Calculated properties

With ωB97M-V/SMD//B3LYP-D4, we obtain for the second transition state in the aqueous cleavage of the Y-O bond of Y(OH)2(H2O)-OY(OH)2(H2O) (a cluster model of Y2O3) by H2O2 (keeping its O-O bond) (3 further explicit waters, etchant at 1 mol/L, a path on which the metal first binds the new group; at this point: Y-O breaks) an Y-O Wiberg bond order (bond to the leaving group) of 0.10, a q_IAO(central Y) of 1.39 e and an IAO partial charge of the leaving oxygen atom of -0.87 e. Calculations on the intermediate in the aqueous cleavage of the Y-O bond of YF2(H2O)-OY(OH)2(H2O) (a cluster model of Y2O3) by HF (3 further explicit waters, etchant at 1 mol/L, a path on which the metal first binds the new group; at this point: with the bond whole and a new group other than water on the metal) with ωB97M-V/SMD//B3LYP-D4 yield an Y-O Wiberg bond order (bond to the leaving group) of 0.45, a q_IAO(central Y) of 1.49 e and an IAO partial charge of the leaving oxygen atom of -0.84 e.